Computed values

[PBEsol] BiIn9Ni5 (P31m) (remark: without LO-TO splitting): highest zone-center phonon frequency = 219 cm-1
[PBEsol] TiV2N (P4/nmm): density of states within about 0.2 eV of the Fermi level = 0.743 states/eV per atom, shear modulus (Hill average) = 87.96 GPa, Young's modulus (Hill average) = 234.0 GPa, elastic constant C11 = 363.6 GPa, elastic constant C12 = 181.4 GPa, elastic constant C13 = 149.0 GPa